Simulation summary

According to PBEsol, GaAl2C [R-3m] has an energy of formation of 0.0 eV per atom.

According to r2SCAN+D3(BJ)+SOC, Hf$_{2}$Ge [No. 140] (+3% uniaxial strain along [110]) has a volume of 19 Å³ per atom.